DFT results

the gas-phase ion-pair formation e⁻ + CCl2I → CClI⁺ + Cl⁻ + e⁻ by r²SCAN-D4//ωB97X-D3(BJ) (remark: not checked against measurements) => thermodynamic energy threshold E_thr at 0 K 7.95 eV
gas-phase dissociative ionization e⁻ + SiEt2Cl → SiEt2⁺ + Cl + 2 e⁻ by CCSD(T)//ωB97X-D3(BJ) (remark: not checked against measurements) => thermodynamic energy threshold E_thr at 0 K 11.38 eV
electron-induced dipolar dissociation of gaseous PtI3 into I⁻ and PtI2⁺ by PBE0-D3(BJ)//ωB97X-D3(BJ) (remark: not checked against measurements) => thermodynamic energy threshold E_thr at 0 K 7.70 eV
gas-phase dissociative electron attachment e⁻ + Ag(Me-amd) → Ag⁻ + Me-amd, Me-amd: N,N'-dimethylacetamidinato by PBE0-D3(BJ)//ωB97X-D3(BJ) (remark: not checked against measurements) => thermodynamic energy threshold E_thr at 0 K 0.62 eV
gas-phase DEA channel SbH2(CH=CH2) + e⁻ → SbH2⁻ + C2H3 by ωB97M-V//ωB97X-D3(BJ) (remark: not checked against measurements) => thermodynamic energy threshold E_thr at 0 K 1.41 eV
gas-phase dissociative electron attachment e⁻ + Hdmae → (CH3)2NCHCH2OH⁻ + H, parent molecule: 2-dimethylaminoethanol by CCSD(T)//ωB97X-D3(BJ) (remark: not checked against measurements) => thermodynamic energy threshold E_thr at 0 K 3.61 eV
the gas-phase dissociative ionization e⁻ + CO(OH)2 → C(OH)2⁺ + O + 2 e⁻, parent molecule: carbonic acid by PBE0-D3(BJ)//ωB97X-D3(BJ) => thermodynamic energy threshold E_thr at 0 K 15.59 eV
e + NF2Br → Br + NF2+ + 2e (dissociative ionization, gas phase) by CCSD(T)//ωB97X-D3(BJ) (remark: not checked against measurements) => thermodynamic energy threshold E_thr at 0 K 12.58 eV
the gas-phase dissociative electron attachment e⁻ + guan → (CH3)2CHNC(N(CH3)2)NC(CH3)2⁻ + H, parent molecule: the neutral radical of the N,N'-diisopropyl-2-dimethylamidoguanidinato ligand by B2GP-PLYP-D3(BJ)//ωB97X-D3(BJ) (remark: not checked against measurements) => thermodynamic energy threshold E_thr at 0 K 1.31 eV
the gas-phase dissociative ionization e⁻ + TiBr → Ti + Br⁺ + 2 e⁻ by PBE0-D3(BJ)//ωB97X-D3(BJ) (remark: not checked against measurements; includes a large, rough spin-orbit shift; a ground state's spin is unsure) => thermodynamic energy threshold E_thr at 0 K 15.83 eV
gas-phase dissociative electron attachment e⁻ + Ir(MeCp)(C2H4)2 → Ir(C2H4)2 + MeCp⁻ by r²SCAN-D4//ωB97X-D3(BJ) (remark: not checked against measurements) => thermodynamic energy threshold E_thr at 0 K 2.04 eV
the gas-phase dissociative ionization e⁻ + InMe2(CH2tBu) → InMe(CH2tBu)⁺ + CH3 + 2 e⁻ by ωB97M-V//ωB97X-D3(BJ) (remark: not checked against measurements) => thermodynamic energy threshold E_thr at 0 K 8.28 eV
gas-phase ion-pair formation e⁻ + GeCl(OEt) → GeCl⁻ + OEt⁺ (rearranged) + e⁻ by CCSD(T)//ωB97X-D3(BJ) (remark: not checked against measurements) => thermodynamic energy threshold E_thr at 0 K 9.03 eV
the gas-phase dissociative electron attachment e⁻ + AlH2(iPr) → AlH(iPr) + H⁻ by B2GP-PLYP-D3(BJ)//ωB97X-D3(BJ) (remark: not checked against measurements) => thermodynamic energy threshold E_thr at 0 K 2.97 eV
gas-phase ion-pair formation e⁻ + InMe(NHtBu) → In(NHtBu)⁺ + CH3⁻ + e⁻ by r²SCAN-D4//ωB97X-D3(BJ) (remark: not checked against measurements) => thermodynamic energy threshold E_thr at 0 K 7.92 eV
gas-phase dissociative electron attachment e⁻ + SbEt2 → SbEt⁻ + C2H5 by r²SCAN-D4//ωB97X-D3(BJ) (remark: not checked against measurements) => thermodynamic energy threshold E_thr at 0 K 0.90 eV
loss of H⁻ from GeH3(NH2) on gas-phase electron attachment to leave neutral GeH2(NH2) by PBE0-D3(BJ)//ωB97X-D3(BJ) (remark: not checked against measurements) => thermodynamic energy threshold E_thr at 0 K 2.70 eV
the gas-phase dissociative electron attachment e⁻ + SnMe3(OCH2CF3) → SnMe3⁻ + OCH2CF3 by r²SCAN-D4//ωB97X-D3(BJ) (remark: not checked against measurements) => thermodynamic energy threshold E_thr at 0 K 2.01 eV
gas-phase dissociative electron attachment e⁻ + SiH3(vinyl) → SiH2(vinyl) + H⁻ by PBE0-D3(BJ)//ωB97X-D3(BJ) (remark: not checked against measurements) => thermodynamic energy threshold E_thr at 0 K 3.03 eV
gas-phase dissociative electron attachment e⁻ + tBu → CMe2⁻ + CH3, parent molecule: tert-butyl radical by B2GP-PLYP-D3(BJ)//ωB97X-D3(BJ) (remark: not checked against measurements) => thermodynamic energy threshold E_thr at 0 K 3.72 eV
electron-impact cracking of RuI2(CO)2 gas to RuI2(CO)⁺ + CO + 2e⁻ by ωB97M-V//ωB97X-D3(BJ) (remark: not checked against measurements; a ground state's spin is unsure) => thermodynamic energy threshold E_thr at 0 K 10.29 eV
gas-phase dissociative ionization e⁻ + FeCp(CO)2 → FeCp(CO) + CO⁺ + 2 e⁻ by PBE0-D3(BJ)//ωB97X-D3(BJ) (remark: not checked against measurements) => thermodynamic energy threshold E_thr at 0 K 15.31 eV
the gas-phase ion-pair formation e⁻ + WH2F4 → WH2F3⁺ + F⁻ + e⁻ by CCSD(T)//ωB97X-D3(BJ) (remark: not checked against measurements) => thermodynamic energy threshold E_thr at 0 K 10.09 eV
gas-phase DEA pathway of BH2(SiH3) with BH2⁻ as the ionic fragment and SiH3 as the neutral fragment by ωB97M-V//ωB97X-D3(BJ) (remark: not checked against measurements; a ground state's spin is unsure) => thermodynamic energy threshold E_thr at 0 K 3.45 eV
e + IrO2Br → Br + IrO2+ + 2e (dissociative ionization, gas phase) by PBE0-D3(BJ)//ωB97X-D3(BJ) (remark: not checked against measurements) => thermodynamic energy threshold E_thr at 0 K 13.62 eV
gas-phase dissociative electron attachment e⁻ + MoCl(OMe) → MoCl + OCH3⁻ by PBE0-D3(BJ)//ωB97X-D3(BJ) (remark: not checked against measurements) => thermodynamic energy threshold E_thr at 0 K 2.03 eV
the gas-phase dissociative ionization e⁻ + MnOBr → MnBr + O⁺ + 2 e⁻ by PBE0-D3(BJ)//ωB97X-D3(BJ) (remark: not checked against measurements) => thermodynamic energy threshold E_thr at 0 K 17.75 eV
H⁻ + Y channel in DEA to gaseous YH by CCSD(T)//ωB97X-D3(BJ) (remark: not checked against measurements; an atom's spin-orbit lowering may be too small) => thermodynamic energy threshold E_thr at 0 K 2.13 eV
dissociative attachment of an electron to an isolated W(NH2) molecule yielding NH2⁻ and atomic W by CCSD(T)//ωB97X-D3(BJ) (remark: not checked against measurements; includes a large, rough spin-orbit shift; a ground state's spin is unsure) => thermodynamic energy threshold E_thr at 0 K 3.08 eV
the gas-phase dissociative ionization e⁻ + GeHF2 → GeF2 + H⁺ + 2 e⁻ by B2GP-PLYP-D3(BJ)//ωB97X-D3(BJ) (remark: not checked against measurements) => thermodynamic energy threshold E_thr at 0 K 14.54 eV
gas-phase dissociative electron attachment e⁻ + HfCl3(OEt) → HfCl2(OEt)⁻ + Cl by PBE0-D3(BJ)//ωB97X-D3(BJ) (remark: not checked against measurements) => thermodynamic energy threshold E_thr at 0 K 4.42 eV
gas-phase dissociative ionization e⁻ + ZnMeI → ZnI + CH3⁺ + 2 e⁻ by ωB97M-V//ωB97X-D3(BJ) (remark: not checked against measurements) => thermodynamic energy threshold E_thr at 0 K 12.82 eV